Calculated properties

compound & space group & functional & result \\
\hline
hexagonal ZnNi₂Hf & P6₃/mmc & DFT-r2SCAN & mean atoms-in-molecules (AIM) charge on Hf 1.66 e; mean atoms-in-molecules (AIM) charge on Ni -0.83 e; mean atoms-in-molecules (AIM) charge on Zn 0.00 e \\
triclinic C₁₄H₁₈BrNO₃ & P1̄ & r2SCAN+rVV10 & mean atoms-in-molecules (AIM) charge on C 0.26 e; mean atoms-in-molecules (AIM) charge on H 0.07 e; mean atoms-in-molecules (AIM) charge on O -1.20 e; mean atoms-in-molecules (AIM) charge on N -1.27 e; mean atoms-in-molecules (AIM) charge on Br -0.12 e \\
triclinic C₁₃H₁₀BrClN₂PdS & P1̄ & r2SCAN+rVV10 & mean atoms-in-molecules (AIM) charge on N -0.58 e; mean atoms-in-molecules (AIM) charge on H 0.08 e; mean atoms-in-molecules (AIM) charge on Pd 0.53 e; mean atoms-in-molecules (AIM) charge on C 0.04 e; mean atoms-in-molecules (AIM) charge on S 0.11 e; mean atoms-in-molecules (AIM) charge on Br -0.52 e \\
Ca3YIn12 & P4/mmm & DFT-r2SCAN & mean atoms-in-molecules (AIM) charge on Ca 1.29 e; mean atoms-in-molecules (AIM) charge on Y 1.47 e; mean atoms-in-molecules (AIM) charge on In -0.44 e \\
hexagonal Sn₂Mo & P6₂22 & DFT-r2SCAN & mean atoms-in-molecules (AIM) charge on Mo 0.08 e; mean atoms-in-molecules (AIM) charge on Sn -0.04 e \\
tetragonal Sn₄In₃CaBa₂ & P4̄m2 & DFT-r2SCAN & mean atoms-in-molecules (AIM) charge on Ba 1.27 e; mean atoms-in-molecules (AIM) charge on Ca 1.33 e; mean atoms-in-molecules (AIM) charge on In -0.22 e; mean atoms-in-molecules (AIM) charge on Sn -0.80 e \\
orthorhombic Zn₃Sc & Pnma & DFT-r2SCAN & mean atoms-in-molecules (AIM) charge on Sc 1.54 e; mean atoms-in-molecules (AIM) charge on Zn -0.51 e \\
monoclinic CuRh₃B₂ & C2/m & DFT-r2SCAN & mean atoms-in-molecules (AIM) charge on Rh -0.18 e; mean atoms-in-molecules (AIM) charge on Cu 0.18 e; mean atoms-in-molecules (AIM) charge on B 0.19 e \\
triclinic AgCoY₃ & P1̄ & DFT-r2SCAN & mean atoms-in-molecules (AIM) charge on Y 1.30 e; mean atoms-in-molecules (AIM) charge on Co -2.11 e; mean atoms-in-molecules (AIM) charge on Ag -1.78 e \\
orthorhombic Ga₂Y₄O₉ & Pbcn & DFT-r2SCAN & mean atoms-in-molecules (AIM) charge on Y 2.24 e; mean atoms-in-molecules (AIM) charge on Ga 1.90 e; mean atoms-in-molecules (AIM) charge on O -1.42 e \\
orthorhombic Ga₂PdYb & Cmcm & DFT-r2SCAN & mean atoms-in-molecules (AIM) charge on Yb 1.41 e; mean atoms-in-molecules (AIM) charge on Pd -1.08 e; mean atoms-in-molecules (AIM) charge on Ga -0.16 e \\
triclinic Al₄Y₄O₁₁ & P1 & DFT-r2SCAN & mean atoms-in-molecules (AIM) charge on Y 2.16 e; mean atoms-in-molecules (AIM) charge on Al 2.31 e; mean atoms-in-molecules (AIM) charge on O -1.62 e \\